Within DFT (PBEsol), RbTlPdF3Br (Pm) is found to have a G_VRH of 8.68 GPa, an E_Hill of 22.71 GPa, a highest Γ-point phonon frequency of the simulation cell of 504.0 cm⁻¹, an excess enthalpy over a mechanical mixture of Amm2 Rb2PdF3Br and Amm2 Tl2PdF3Br of -0.913 meV per atom, a Poisson's ratio (Voigt–Reuss–Hill average) of 0.308 and a longitudinal wave velocity of the polycrystalline aggregate of 2.345 km/s. Ge3As4 (P-43m) was studied in r²SCAN0, where its calculated minimum direct energy gap equals 1.438 eV. CaY2TiO6 (R3) was studied in HSE06 hybrid DFT, where its calculated VBM–CBM gap equals 5.34 eV. Within r2SCAN meta-GGA, LaIn2Al2 (I4/mmm) is found to have a cell volume per atom of 24.3 Å³/atom. Within DFT-LDA, Hf3C (Immm) is found to have a DOS near E_F (about ±0.4 eV) of 0.775 states/eV per atom. KMg4Sb3 (R-3m) (+2% biaxial strain in the (0001) plane) was studied in r2SCAN meta-GGA, where its strain-induced change in total energy equals 6.468 meV per atom and its avg. in-plane stress (+ = tension) equals 1.639 GPa. Within r2SCAN meta-GGA, Mg4Zn3In (P4/mmm) is found to have a DOS near E_F (about ±0.2 eV) of 0.309 states/eV per atom. RbLiZnS2 (I-4m2) was studied in DFT-LDA, where its cell volume per atom equals 19.9 Å³/atom. Within DFT (PBEsol), TiRhP (F-43m) is found to have an average electron effective mass of 0.56 m_0. PdPt3Zn4 (P4/mmm) was studied in N12, where its frequency of the lowest Γ-point optical mode (negative values denote imaginary frequencies) equals 65.29 cm⁻¹. Within optB86b-vdW, Y3Al2InN6 (C2/m) (remark: doubtful: it includes the strain energy of another functional's geometry) is found to have a formation energy of -1.20 eV per atom. Mg3Hg4S5Se2 (R3m) was studied in PBEsol+D3, where its average electron effective mass equals 0.07 m_0. AgAlSe2 (silver aluminum selenide) (P3m1) (uniaxially strained by -0.75% along [1-100]) was studied in DFT (PBEsol), where its frequency of the lowest Γ-point optical mode (negative values denote imaginary frequencies) equals 51.89 cm⁻¹. MoVIr2 (P4/mmm) (with the lattice vectors of NbVIr2) was studied in TM, where its DOS near E_F (about ±0.2 eV) equals 0.898 states/eV per atom and its average Fermi velocity equals 4.156 10⁵ m/s. Al4NPAs2 (P-42m) was studied in GFN1-xTB (tight binding), where its frequency of the lowest Γ-point optical mode (negative values denote imaginary frequencies) equals 74.61 cm⁻¹. Within r2SCAN meta-GGA, GaSb (gallium antimonide) is found to have a density ρ of 5.518 g/cm3, a ⟨d_NN⟩ of 2.655 angstrom, a cell parameter a of 6.131 angstrom and a mean bond length at the Ga site for 4-fold coordination of 2.655 angstrom. Measurements on it find a density of 5.6137 g/cm³ (single crystal, 298 K) and a = 6.095 Å (zincblende).